crystal & case & method & equilibrium length of the product's new N-H bond [angstrom] \\
\hline
α-cristobalite SiO$_2$(101) at a single-silanol coverage of 4.9 groups/nm² & etch step (*NH)SiF2(CH3) + HF(g) + NH3(g) → *NH2 + NH3(g) + SiF3(CH3)(g) (HF breaking the last Si-N back bond, with NH3 as the proton's relay), periodic slab with a lateral area of 1.63 nm² & r²SCAN+rVV10 & 1.01 \\